Calculated properties

| Crystal | Symmetry | Case | expt. | Functional | Remark | Effective mass of electrons [m₀] |
|---|---|---|---|---|---|---|
| SnHfSrPbO6 | Pmmm, no. 47 | - | - | DFT-PBE | - | 0.50 |
| BaCs4Br6 | R-3c, no. 167 | - | - | DFT-PBEsol | - | 0.35 |
| calcite-type manganese(II) carbonate | - | - | - | DFT-r2SCAN | - | 1.36 |
| tungsten trisulphide | P4/ncc, no. 130 | - | - | DFT-PBEsol | - | 0.39 |
| NbVLi2O6 | R3, no. 146 | - | - | DFT-PBEsol | doubtful | 2.17 |
| Al5PAs2Sb2 | Cm, no. 8 | +1.2% uniaxial strain parallel to [001] | - | PBE+D3(BJ) | doubtful | 0.36 |
| LuNbO4 | P-4m2 | - | - | DFT-PBEsol | doubtful | 0.59 |
| yttrium niobate | P-4m2, no. 115 | 12 GPa | - | DFT (LDA) | doubtful | 0.52 |
| Ga3B3N5As | Cm, no. 8 | +0.8% uniaxial strain parallel to [100] | - | DFT-PBEsol | - | 0.39 |
| TiHfSr2O6 | P4/m, no. 83 | biaxial ε∥ = -1.5%, (001) plane | - | DFT-PBE | - | 0.68 |
| Zn3STe2 | C222, no. 21 | - | - | DFT-PBEsol | - | 0.11 |
| ferroelectric LiNbO3 | R3c | -3% uniaxial strain along [1-100] | - | r2SCAN+D3(BJ) | doubtful | 1.27 |
| GeSiO4 | C2, no. 5 | -1.5% uniaxial strain parallel to [100] | - | DFT-PBE | - | 0.60 |
| mercury(I) bromide | I4/mmm, no. 139 | -1.6% uniaxial strain parallel to [100] | - | DFT-r2SCAN | - | 0.35 |
| aluminum antimonide | - | - | electron mass = 0.3 m_e (optical) | DFT (LDA) | - | 0.31 |
| VTaO5 | Pm, no. 6 | 4.5 GPa | - | DFT-r2SCAN | doubtful | 1.43 |
| InGe2SbS5 | - | nanosheet, both in-plane lattice constants changed by +3.6% | - | GLLB-SC | - | 0.27 |
| Al2GaLuO6 | R3, no. 146 | - | - | DFT-PBEsol | - | 0.36 |
| LiRb3Ge4 | Pnma, no. 62 | - | - | DFT-PBEsol | - | 0.31 |
| Al2YbYO6 | P-3m1, no. 164 | shear strain of +3.6% between the [1-100] and [0001] directions | - | DFT-r2SCAN | - | 0.41 |
| tetragonal zirconium dioxide | - | uniaxially strained by +3% along [110], zero transverse strain | - | GLLB-SC | - | 0.98 |
| HgMg2SeTe2 | P3m1, no. 156 | - | - | DFT-r2SCAN | - | 0.12 |
| HfZrO4 | P-4m2 | +3% uniaxial strain along [110] | - | vdW-DF2 | - | 0.91 |
| Zn2CdMgSe4 | P3m1, no. 156 | - | - | DFT (LDA) | - | 0.10 |
| Na2WO4 | Fd-3m | -1.5% uniaxial strain along [111] | - | DFT-r2SCAN | doubtful | 5.08 |
| TiZrCl8 | P2, no. 3 | - | - | DFT-r2SCAN | doubtful | 5.51 |
| SnMgHgSe2S2 | C2, no. 5 | - | - | GLLB-SC | - | 0.24 |
| CdI2-type magnesium iodide | - | - | - | DFT (LDA) | - | 0.45 |
| CdZnSe2 | P3m1 | +3% shear strain between [1-100] and [0001] | - | DFT-PBEsol | doubtful: the differences between the cells may be largely numerical noise or rounding | 0.07 |
| Cs2Te3 | Cmc21, no. 36 | - | - | DFT (LDA) | - | 0.60 |
| SnTiBa2O6 | Amm2, no. 38 | uniaxially strained by +2.4% along [001], zero transverse strain | - | DFT-PBEsol | - | 0.45 |
| AlGa3N4 | Amm2, no. 38 | 1.5 GPa | - | GLLB-SC | - | 0.22 |